{"compound": "rhombohedral Ba2BiO6Sb", "method": "HSE06", "calculated bandgap [eV]": 2.92}